Simulation summary

Sc5Co2Ir(112) in I4/mcm / r²SCAN / surface energy per unit area 1.47 J/m^2